DFT results

YBi₃Mo₂O₁₂ (space group #15) by DFT-r2SCAN → electron density of states mass 5.6 m_e, effective density of conduction states at 300 K 3.3e+20 per cm³, distance to the next conduction band 0.00 eV, hole mass 4.2 m_e, hole density of states mass 8.1 m_e, effective density of valence states at 300 K 5.8e+20 per cm³
Fe₂O(CO₃)₂ (space group #150) by r²SCAN+U → electron density of states mass 28 m_e, effective density of conduction states at 300 K 3.7e+21 per cm³, distance to the next conduction band of its spin 0.00 eV, hole mass 8.3 m_e, hole density of states mass 9.0 m_e, effective density of valence states at 300 K 6.8e+20 per cm³
Na3Sc2(PO4)3 (space group Cc) by DFT-r2SCAN → electron density of states mass 6.3 m_e, effective density of conduction states at 300 K 4e+20 per cm³, distance to the next conduction band 0.00 eV, hole mass 4.8 m_e, hole density of states mass 4.6 m_e, effective density of valence states at 300 K 2.5e+20 per cm³
RbLi2Be2F7 (space group P21/c) by DFT-r2SCAN → electron density of states mass 0.63 m_e, effective density of conduction states at 300 K 1.2e+19 per cm³, distance to the next conduction band 0.90 eV, hole mass 15 m_e, hole density of states mass 14 m_e, effective density of valence states at 300 K 1.4e+21 per cm³
KAsP₂O₈ (space group #148) by DFT-r2SCAN → electron density of states mass 1.2 m_e, effective density of conduction states at 300 K 3.4e+19 per cm³, distance to the next conduction band 3.26 eV, hole mass 3.3 m_e, hole density of states mass 5.2 m_e, effective density of valence states at 300 K 3e+20 per cm³
Tl₃SmY₂Se₆ (space group #12) by r²SCAN+rVV10 → electron density of states mass 3.3 m_e, effective density of conduction states at 300 K 1.5e+20 per cm³, distance to the next conduction band 0.08 eV, hole mass 0.28 m_e, hole density of states mass 0.30 m_e, effective density of valence states at 300 K 4.2e+18 per cm³
SrReCl₆ (space group #148) by r²SCAN+rVV10 → electron density of states mass 5.5 m_e, effective density of conduction states at 300 K 3.3e+20 per cm³, distance to the next conduction band of its spin 0.01 eV, hole mass 4.6 m_e, hole density of states mass 4.7 m_e, effective density of valence states at 300 K 2.5e+20 per cm³
Ac₂AlRhO₆ (space group #225) by DFT-r2SCAN → electron density of states mass 1.5 m_e, effective density of conduction states at 300 K 4.8e+19 per cm³, distance to the next conduction band 1.28 eV, hole mass 2.4 m_e, hole density of states mass 12 m_e, effective density of valence states at 300 K 1e+21 per cm³
AgBi₂InSe₅ (space group #36) by r²SCAN+rVV10 → electron density of states mass 1.1 m_e, effective density of conduction states at 300 K 3e+19 per cm³, distance to the next conduction band 0.02 eV, hole mass 0.82 m_e, hole density of states mass 1.3 m_e, effective density of valence states at 300 K 3.6e+19 per cm³
NaRaIrH₆ (space group #216) by DFT-r2SCAN → electron density of states mass 1.4 m_e, effective density of conduction states at 300 K 4.4e+19 per cm³, distance to the next conduction band 2.14 eV, hole mass 47 m_e, hole density of states mass 37 m_e, effective density of valence states at 300 K 5.8e+21 per cm³
Sr₄Ca₄Mn₇TiO₂₄ (space group #8) by r²SCAN+U → electron density of states mass 1.7 m_e, effective density of conduction states at 300 K 5.7e+19 per cm³, distance to the next conduction band of its spin 0.00 eV, distance to the conduction bottom of the other spin 0.00 eV, hole mass 1.7 m_e, hole density of states mass 2.4 m_e
Ca₂CrNbO₆ (space group #87) by r²SCAN+U → electron density of states mass 2.0 m_e, effective density of conduction states at 300 K 6.9e+19 per cm³, distance to the next conduction band of its spin 0.05 eV, hole mass 4.9 m_e, hole density of states mass 8.2 m_e, effective density of valence states at 300 K 5.8e+20 per cm³
SrPS₄ (space group #2) by r²SCAN+rVV10 → electron density of states mass 5.6 m_e, effective density of conduction states at 300 K 3.4e+20 per cm³, distance to the next conduction band 0.47 eV, hole mass 0.95 m_e, hole density of states mass 1.0 m_e, effective density of valence states at 300 K 2.7e+19 per cm³
Ag₂MoO₄ (silver orthomolybdate) (space group #8) by DFT-r2SCAN → electron density of states mass 0.97 m_e, effective density of conduction states at 300 K 2.4e+19 per cm³, distance to the next conduction band 0.81 eV, hole mass 3.7 m_e, hole density of states mass 6.9 m_e, effective density of valence states at 300 K 4.6e+20 per cm³
LiPbClF2 (space group Cmcm) by DFT-r2SCAN → electron density of states mass 1.2 m_e, effective density of conduction states at 300 K 3.2e+19 per cm³, distance to the next conduction band 0.37 eV, hole mass 2.7 m_e, hole density of states mass 12 m_e, effective density of valence states at 300 K 9.8e+20 per cm³
Cs₂CuPuI₆ (space group #12) by r²SCAN+rVV10 → electron density of states mass 12 m_e, effective density of conduction states at 300 K 1e+21 per cm³, distance to the next conduction band of its spin 0.00 eV, hole mass 13 m_e, hole density of states mass 6.5 m_e, effective density of valence states at 300 K 4.1e+20 per cm³
Lu3TaO7 (space group P-1) by DFT-r2SCAN → electron density of states mass 3.9 m_e, effective density of conduction states at 300 K 1.9e+20 per cm³, distance to the next conduction band 0.12 eV, hole mass 2.6 m_e, hole density of states mass 3.2 m_e, effective density of valence states at 300 K 1.4e+20 per cm³
Cs2AgPmCl6 (space group Fm-3m) by r²SCAN+rVV10 → electron density of states mass 7.7 m_e, effective density of conduction states at 300 K 5.3e+20 per cm³, distance to the next conduction band 0.00 eV, hole mass 1.0 m_e, hole density of states mass 8.5 m_e, effective density of valence states at 300 K 6.2e+20 per cm³
CsSr2GaO4 (space group Cmcm) by DFT-r2SCAN → electron density of states mass 0.45 m_e, effective density of conduction states at 300 K 7.7e+18 per cm³, distance to the next conduction band 0.64 eV, hole mass 4.6 m_e, hole density of states mass 9.9 m_e, effective density of valence states at 300 K 7.8e+20 per cm³
SrCaAg2Cl6 (space group R3) by r²SCAN+rVV10 → electron density of states mass 0.43 m_e, effective density of conduction states at 300 K 7e+18 per cm³, distance to the next conduction band 2.19 eV, hole mass 1.7 m_e, hole density of states mass 8.5 m_e, effective density of valence states at 300 K 6.2e+20 per cm³
CaYF₅ (space group #15) by DFT-r2SCAN → electron density of states mass 2.3 m_e, effective density of conduction states at 300 K 8.7e+19 per cm³, distance to the next conduction band 0.00 eV, hole mass 3.7 m_e, hole density of states mass 3.5 m_e, effective density of valence states at 300 K 1.6e+20 per cm³
Sr₂TmWO₆ (space group #12) by r²SCAN+U → electron density of states mass 2.2 m_e, effective density of conduction states at 300 K 8.3e+19 per cm³, distance to the next conduction band of its spin 0.11 eV, hole mass 5.6 m_e, hole density of states mass 8.0 m_e, effective density of valence states at 300 K 5.7e+20 per cm³
PrMoO4 (space group C2/c) by r²SCAN+U → electron density of states mass 1.2 m_e, effective density of conduction states at 300 K 3.1e+19 per cm³, distance to the next conduction band of its spin 0.76 eV, hole mass 14 m_e, hole density of states mass 13 m_e, effective density of valence states at 300 K 1.2e+21 per cm³
Rb₂CoPdO₄ (space group #38) by r²SCAN+U → electron density of states mass 19 m_e, effective density of conduction states at 300 K 2.1e+21 per cm³, distance to the next conduction band of its spin 0.04 eV, hole mass 6.6 m_e, hole density of states mass 18 m_e, effective density of valence states at 300 K 2e+21 per cm³
Ag2TeS3 (space group Cc) by DFT-r2SCAN → electron density of states mass 0.97 m_e, effective density of conduction states at 300 K 2.4e+19 per cm³, distance to the next conduction band 0.19 eV, hole mass 1.9 m_e, hole density of states mass 3.2 m_e, effective density of valence states at 300 K 1.4e+20 per cm³
Pb₂FePuO₈ (space group #65) by DFT-r2SCAN → electron density of states mass 6.1 m_e, effective density of conduction states at 300 K 3.8e+20 per cm³, distance to the next conduction band of its spin 0.19 eV, hole mass 3.2 m_e, hole density of states mass 3.1 m_e, effective density of valence states at 300 K 1.4e+20 per cm³
olivine-type CaMgGeO₄ by DFT-r2SCAN → electron density of states mass 0.44 m_e, effective density of conduction states at 300 K 7.3e+18 per cm³, distance to the next conduction band 1.11 eV, hole mass 4.4 m_e, hole density of states mass 6.0 m_e, effective density of valence states at 300 K 3.7e+20 per cm³
CsPb2IF4 (space group P4/mmm) by DFT-r2SCAN → electron density of states mass 0.38 m_e, effective density of conduction states at 300 K 6e+18 per cm³, distance to the next conduction band 1.81 eV, hole mass 0.91 m_e, hole density of states mass 3.6 m_e, effective density of valence states at 300 K 1.7e+20 per cm³
C₄H₂Ag₂O₄ (space group #14) by r²SCAN+rVV10 → electron density of states mass 2.9 m_e, effective density of conduction states at 300 K 1.2e+20 per cm³, distance to the next conduction band 0.19 eV, hole mass 3.4 m_e, hole density of states mass 4.5 m_e, effective density of valence states at 300 K 2.4e+20 per cm³
Sr₂YCu₂MnO₇ (space group #46) by r²SCAN+U → electron density of states mass 1.5 m_e, effective density of conduction states at 300 K 4.6e+19 per cm³, distance to the next conduction band of its spin 0.01 eV, distance to the conduction bottom of the other spin 0.02 eV, hole mass 0.65 m_e, hole density of states mass 3.0 m_e
NaO2 (space group Pnnm) by DFT-r2SCAN → electron density of states mass 23 m_e, effective density of conduction states at 300 K 2.8e+21 per cm³, distance to the next conduction band of its spin 0.00 eV, hole mass 13 m_e, hole density of states mass 15 m_e, effective density of valence states at 300 K 1.5e+21 per cm³
Sr₃Mn₂PuO₉ (space group #12) by r²SCAN+U → electron density of states mass 3.5 m_e, effective density of conduction states at 300 K 1.6e+20 per cm³, distance to the next conduction band of its spin 0.11 eV, hole mass 4.5 m_e, hole density of states mass 8.5 m_e, effective density of valence states at 300 K 6.2e+20 per cm³